Calculated properties

Crystal  Symmetry  Method  Result
ScTi2Ru3  P-3m1  PBEsol  resistivity times mean free path, ρλ (along c) 11.98 10⁻¹⁶ Ω m²; energy of mixing from ScRu and TiRu in the Pm-3m structure -11.74 meV/atom
AlB2-type VB2  P6/mmm  PBE  resistivity times mean free path, ρλ (along c) 6.296 10⁻¹⁶ Ω m²